Calculated properties

Compound  Symmetry  Functional  Polarization-averaged intraband plasma energy [eV]  Product of resistivity and electron mean free path, averaged over directions [10⁻¹⁶ Ω m²]
tin  Fm-3m  LAK  10.52  7.100